Simulation summary

With OFR2, we obtain for CaRhZn2 in #63 a calculated bandgap of 0.00 eV. Calculations on a (101)-oriented surface of Hf5MoRu4 in #123 (12.6 Å thin film) with GGA-PBEsol yield a work function φ of 3.81 eV. Calculations on cobalt(II) hexafluoroantimonate (CoSb2F12) in #2 with HSE yield a magnetic moment of 0.20 μB/atom. Calculations on a Ta(Cr) center in chromium pentafluoride (CrF5) in #57 (1/4 substitution) with r²SCAN yield a net magnetic moment of the simulation cell (spin only) of 3 μ_B and a maximum atom-resolved spin moment of 0.881 μ_B. Calculations on a sheet of Sb4S2SeTe3 in Cm (1 layer) with rVV10 yield a mean nearest-neighbour (NN) spacing of 2.828 Å, an out-of-plane distance between the outermost atoms of 7.300 Å, an a-axis lattice constant of 4.250 Å and a unit-cell parameter b of 7.214 Å. Calculations on a S(Ti)^0 center in titanium(IV) sulfide (TiS2) in #87 (36-atom supercell) with WC yield a calculated widest band gap in the vicinity of the Fermi level of 0.448 eV and a calculated HOMO-LUMO gap of 0.448 eV. As measured, undoped TiS2 (CdI2 type, P-3m1) has a band gap of 0.3 eV (single crystal). With mBEEF, we obtain for a (110)-oriented surface of HfH2Se2 in #12 (13.2 Å thin film) a calculated bandgap of 1.48 eV. Calculations on Ti3MoIr2 in Cmmm with LDA yield a calculated bandgap of 0.00 eV. Calculations on Te substituting for Se (4-fold site) in CuBiSe2 in Pnma (1 in 16) with MACE-MPA-0 (machine-learned potential) yield a substitutional energy of 0.36 eV. With r²SCAN, we obtain for Ti3W in #63 an a-axis lattice constant of 6.638 Å, a unit-cell parameter b of 8.997 Å and a c of 4.427 Å. Calculations on Co2Ni3Cu in #164 with GGA-PBEsol yield an electronic density of states near the Fermi level (within about 0.4 eV) of 1.221 states/eV per atom, a spin polarization around the Fermi energy of -62.06 %, a modulus of rigidity (Hill average) of 101.3 GPa, a VRH Young's modulus of 264.0 GPa, a c11 of 396.2 GPa and a c12 of 161.6 GPa. With HSE, we obtain for Mg3YCu3 in #176 an electronic density of states near the Fermi level (within about 0.4 eV) of 0.378 states/eV per atom. With rev-vdW-DF2, we obtain for HfAg in #129 an electronic density of states near the Fermi level (within about 0.2 eV) of 0.537 states/eV per atom and a mean Fermi speed of 4.795 10⁵ m/s. Calculations on a (100)-oriented surface of Pd5Au7 in #12 (19.3 Å thin film) with mBEEF yield a work function φ of 5.26 eV. With GGA-PBEsol, we obtain for Si6CGe5 in #6 an electronic density of states near the Fermi level (within about 0.4 eV) of 0.100 states/eV per atom. With HSE, we obtain for the (10-10) surface of CaAuSb in P63mc (8.1 Å film) an ionisation energy of 4.48 eV.